SbP4 in C2/m
functional: r2SCAN+rVV10
average volume per atom: 22.2 A^3/atom

rhombohedral MgN<sub>7</sub>Sc<sub>6</sub> in #148
functional: r²SCAN
average volume per atom: 11.3 A^3/atom

NaMo3Se3 in P63/mmc
functional: r2SCAN+rVV10
average volume per atom: 22.4 A^3/atom

triclinic N<sub>32</sub>Sr<sub>24</sub>UW<sub>7</sub> in #1, spin polarisation off
functional: r2SCANh
average volume per atom: 18.7 A^3/atom